{"formula": "tetragonal molybdenum manganese iron boride (Mo₄MnFeB₄)", "sg": "P4/m, #83", "xc": "r²SCAN", "DOS within ~0.2 eV of EF [states/eV per atom]": 0.381, "spin polarization near EF [%]": -8.42, "largest single-site spin moment (m_max) [μB]": 2.469}